First-principles data

| crystal | space group | functional | elastic constant C44 [GPa] | Poisson's ratio (Hill average) | longitudinal speed of sound in a polycrystal [km/s] | transverse speed of sound in a polycrystal [km/s] | elastic Debye temperature [K] |
|---|---|---|---|---|---|---|---|
| Zr3TaCr8 | R3m | SevenNet-0 (machine-learned potential) | 25.02 | 0.440 | 5.307 | 1.740 | 239.7 |